* trigonal W$_2$MoO$_9$ [P$\bar{3}$m1, trigonal]: MACE-MPA-0 (machine-learned potential) bulk modulus 200 GPa